Calculated properties

Within PBE+D3(BJ), W₃HfS₈ [P-6m2] is found to have a heat of formation of -1.03 eV/atom.
Within DFT-PBE, Ca₂MgZn₃O₆ [R3] is found to have a heat of formation of -2.08 eV/atom.
Rb₂PtF₆ [P-3m1] was studied in DFT-r2SCAN, where its heat of formation equals -2.39 eV/atom.
Within DFT-PBEsol, AlGe2TaO6 [P4/mmm] is found to have a heat of formation of -2.01 eV/atom.
Within r2SCAN+rVV10, LaBiAl₂O₆ [Imm2] (remark: doubtful: it includes the strain energy of another functional's geometry) is found to have a heat of formation of -3.07 eV/atom.
Ti₃Mo₃C₄Si₂ [P3m1] was studied in DFT-r2SCAN (remark: doubtful: it includes the strain energy of another functional's geometry), where its heat of formation equals -0.52 eV/atom.
Eu₂FeAlF₉ [P2₁] was studied in PBE+U, where its heat of formation equals -3.69 eV/atom.
BaCaSn₂O₆ [P4/mmm] was studied in DFT-r2SCAN, where its heat of formation equals -2.43 eV/atom.
Within DFT-r2SCAN, TiIn [R-3m] is found to have a heat of formation of -0.07 eV/atom.
Within DFT (LDA), Bi4SbO4I [C2/m] (remark: doubtful: it includes the strain energy of another functional's geometry) is found to have a heat of formation of -1.14 eV/atom.
Cd2SnSiO6 [Fm-3m] was studied in DFT-PBEsol, where its heat of formation equals -1.53 eV/atom.
Within MS2, SbNbBi₂F₂ [P-6m2] (remark: doubtful: it includes the strain energy of another functional's geometry) is found to have a heat of formation of -0.65 eV/atom.
Within rSCAN, a 2D sheet of VReS₂Se₂ (remark: doubtful: it includes the strain energy of another functional's geometry) is found to have a heat of formation of -0.77 eV/atom.
Within DFT-PBEsol, SiAl7 [P4/mmm] is found to have a heat of formation of 0.03 eV/atom.
ZrWMo2N4 [P-3m1] was studied in SCAN (remark: doubtful: it includes the strain energy of another functional's geometry), where its heat of formation equals -0.64 eV/atom.
Within DFT-r2SCAN, Cs2AgInBr3Cl3 [Cmmm] is found to have a heat of formation of -1.53 eV/atom.